Within r²SCAN, Ca2PtIrO6 in C2/m is found to have a formation energy of -1.86 eV per atom.

Zr16ScY15O56 in R-3m was studied in r²SCAN, where its formation energy equals -3.77 eV per atom.

Ti5Nb in Cm was studied in GGA-PBEsol, where its formation energy equals 0.05 eV per atom.

Within HSE06+D3, SrCaAl2Si2N6 in P1 is found to have a formation energy of -1.50 eV per atom.

GaNdSi in I41md was studied in r²SCAN+rVV10, where its formation energy equals -0.82 eV per atom.

Within r²SCAN+rVV10, Zr2SeS2 in Fddd is found to have a formation energy of -1.78 eV per atom.

NbCd7Hg8Te8Se8 in P1 was studied in r²SCAN+rVV10, where its formation energy equals -0.35 eV per atom.

Within r²SCAN, GaHf2N in P63/mmc is found to have a formation energy of -1.24 eV per atom.

Within r²SCAN+rVV10, Sc4TlS6 in Cmcm is found to have a formation energy of -1.93 eV per atom.

AgV2S4 in P3m1 was studied in r²SCAN+rVV10, where its formation energy equals -0.90 eV per atom.

N8SeS15As8F48 in Cm was studied in rev-vdW-DF2, where its formation energy equals -1.45 eV per atom.

Sn7AuPt8S8 in P1 was studied in r²SCAN, where its formation energy equals -0.54 eV per atom.

Within r²SCAN, Sm2Ge2O7 in C2/m is found to have a formation energy of -2.78 eV per atom.

Within r²SCAN+rVV10, Zn2Ge2SbP3 in C2 is found to have a formation energy of -0.17 eV per atom.

Within r²SCAN+U, Ba3Fe2O6 in I4/mmm is found to have a formation energy of -2.46 eV per atom.

SnMgAsP in Cc was studied in HSE, where its formation energy equals -0.39 eV per atom.

Within r²SCAN, Pb2Ti6O in P-3m1 is found to have a formation energy of -0.77 eV per atom.

Al2Zr5C3 in R-3m was studied in r²SCAN, where its formation energy equals -0.81 eV per atom.

Ga2CuRh in Cmme was studied in r²SCAN, where its formation energy equals -0.47 eV per atom.

Within r²SCAN+rVV10, MgBe2Te3 in Cmc21 is found to have a formation energy of -0.62 eV per atom.

Within r²SCAN, MgPbO3 in R-3 is found to have a formation energy of -1.77 eV per atom.

Sn2Na4Si3O12 in R-3c was studied in r²SCAN, where its formation energy equals -2.44 eV per atom.

Within r²SCAN, cadmium tin nitride (CdSnN2) in Pmc21 is found to have a formation energy of 0.13 eV per atom.

Within HSE, ScAlN2 in Pna21 is found to have a formation energy of -1.61 eV per atom.